First-principles data

crystal	system	theory	remark	segregation energy from the film's middle (negative if favorable) [eV per Hf]
a free-standing (110) film of 6 cation layers cut from rutile (P42/mnm) TiO2	2×1 cell, bare, doped with 1 Hf for Ti per 38 Å² cell, dopants in the outermost cation layer	one-shot HSE06 on r2SCAN+rVV10 orbitals and geometries	the same calculation in r2SCAN+rVV10 missed its lab check	0.099